tetragonal (P42/nmc) Hf0.5Zr0.5O2 with Gd on 6.25% of the cation sites and compensating vacancies on 1.56% of the O sites, clamped to the polar phase's (001) plane at -2% biaxial strain, in its own lowest orientation, one quasi-random Hf15Zr15Gd2O63 cell by r²SCAN (remark: the same calculation in r2SCAN+rVV10 missed its lab check; the tetragonal cell has distorted in this method) -> ΔE vs. polar Pca21 film 10.5 meV per formula unit
Pca2₁ HfO2 with 3.12% Mg on cation sites, compensated by vacancies on 1.56% of O sites, clamped to the polar phase's (111) plane at +3% biaxial strain, in its own lowest orientation, one quasi-random Hf31MgO63 cell by r²SCAN+rVV10 (remark: not checked against measurements) -> ΔE vs. polar Pca21 film 0.0 meV per formula unit